Calculated properties

compound & space group & system & functional & remark & surface energy [J/m²] \\
\hline
Mo₂Se₃S(0001) & R3m & - & r²SCAN & - & 0.04 \\
SrZnF₄(123) & I4₁/a & - & r²SCAN & perhaps lowered by a distortion & 0.58 \\
pyrochlore Hg₂Ta₂O₇(211) & - & - & r²SCAN & - & 1.12 \\
Mg4Zn3O7 & P63 & (21-30) surface & r²SCAN & - & 1.34 \\
Cu₂NS₄(101) & Pca2₁ & - & r²SCAN+rVV10 & perhaps lowered by a distortion & 0.59 \\
Cs₂BaSiO₄(100) & Cmce & - & r²SCAN & - & 0.51 \\
NdNiSi₂(131) & Cmcm & without spin polarization & r²SCAN & - & 1.40 \\
CsHfReN4 & P63 & (10-10) surface & r²SCAN+rVV10 & - & 1.21 \\